DFT results

compound & symmetry & functional & remark & energy of mixing from CoNiCu2 and CoNiPd2 in the Pmm2 structure [meV/atom] \\
\hline
Co₂Cu₃Ni₂Pd & Pmm2, orthorhombic & PBEsol & doubtful: it includes the strain energy of another functional's geometry & 1.903 \\